r2SCAN meta-GGA predicts that the (11-20) surface of Ga2Al3Sb5 (space group Cm) (8.7 Å film) has an average nearest-neighbor distance of 2.654 angstrom, a film thickness (nucleus to nucleus) of 7.155 angstrom and a minimum nearest-neighbour distance of 2.634 angstrom.
GGA-PBEsol gives CoNiSi4(11-20) surface (space group R-3m) (7.5 Å slab) an average nearest-neighbor distance of 2.299 angstrom, a film thickness (nucleus to nucleus) of 5.753 angstrom and a minimum nearest-neighbour distance of 2.274 angstrom.
GGA-PBEsol gives CrSi2-type Ge2Ta(0001) surface (11.2 Å slab) an average nearest-neighbor distance of 2.605 angstrom, a film thickness (nucleus to nucleus) of 9.382 angstrom and a minimum nearest-neighbour distance of 2.552 angstrom.
GGA-PBE predicts that L12 AlCu3(111) surface (6.4 Å slab) has an average nearest-neighbor distance of 2.593 angstrom, a film thickness (nucleus to nucleus) of 4.399 angstrom and a minimum nearest-neighbour distance of 2.588 angstrom.
GGA-PBE predicts that CoPW(010) surface (space group Pnma) (3.8 Å slab) has an average nearest-neighbor distance of 2.305 angstrom, a film thickness (nucleus to nucleus) of 2.245 angstrom and a minimum nearest-neighbour distance of 2.208 angstrom.
GGA-PBE predicts that φ-AgIn2(101) surface (space group I4/mcm) (11.2 Å slab) has an average nearest-neighbor distance of 2.913 angstrom, a film thickness (nucleus to nucleus) of 9.721 angstrom and a minimum nearest-neighbour distance of 2.874 angstrom.
r2SCAN meta-GGA gives PtRu(11-20) surface (space group P-6m2) (9.6 Å slab) an average nearest-neighbor distance of 2.598 angstrom, a film thickness (nucleus to nucleus) of 8.140 angstrom and a minimum nearest-neighbour distance of 2.485 angstrom.
GGA-PBEsol gives As2BIn(11-20) surface (space group P3m1) (3.8 Å slab) an average nearest-neighbor distance of 2.144 angstrom, a film thickness (nucleus to nucleus) of 2.813 angstrom and a minimum nearest-neighbour distance of 1.992 angstrom.
DFT-LDA predicts that Pt2Mo-type Ni2V(001) surface (space group Immm) (3.7 Å slab) has an average nearest-neighbor distance of 2.466 angstrom, a film thickness (nucleus to nucleus) of 2.474 angstrom and a minimum nearest-neighbour distance of 2.466 angstrom.
GGA-PBEsol gives alpha-Fe(111) surface (11.3 Å slab) an average nearest-neighbor distance of 2.362 angstrom, a film thickness (nucleus to nucleus) of 10.25 angstrom and a minimum nearest-neighbour distance of 2.315 angstrom.
GGA-PBE predicts that InN3Sc2(110) surface (space group I4/mmm) (6.9 Å slab) has an average nearest-neighbor distance of 2.221 angstrom, a film thickness (nucleus to nucleus) of 4.691 angstrom and a minimum nearest-neighbour distance of 2.182 angstrom.
GGA-PBEsol gives AuCuSn2(010) surface (space group Pnnm) (10.9 Å slab) an average nearest-neighbor distance of 2.647 angstrom, a film thickness (nucleus to nucleus) of 9.345 angstrom and a minimum nearest-neighbour distance of 2.602 angstrom.
rev-vdW-DF2 predicts that a 2D form of Ge2SSe (space group P2_1/m) (4 layers thick) has an average nearest-neighbor distance of 2.487 angstrom, a separation of the outermost nuclei along the surface normal of 18.55 angstrom and an average interlayer spacing of 5.333 angstrom.
GGA-PBE gives the (10-10) surface of TiMoC2 (space group R-3m) (4.4 Å film) an average nearest-neighbor distance of 1.994 angstrom, a film thickness (nucleus to nucleus) of 3.376 angstrom and a minimum nearest-neighbour distance of 1.907 angstrom.
GGA-PBEsol gives AlAs3In2(100) surface (space group I-4m2) (6.3 Å slab) an average nearest-neighbor distance of 2.550 angstrom, a film thickness (nucleus to nucleus) of 4.824 angstrom and a minimum nearest-neighbour distance of 2.453 angstrom.
GGA-PBEsol gives a 2D form of Hf4S7Se an average nearest-neighbor distance of 2.539 angstrom, a separation of the outermost nuclei along the surface normal of 3.082 angstrom, a unit-cell parameter a of 7.221 angstrom, a mean bond length at the Se site for 3-fold coordination of 2.662 angstrom and a mean bond length at the S site for 3-fold coordination of 2.532 angstrom.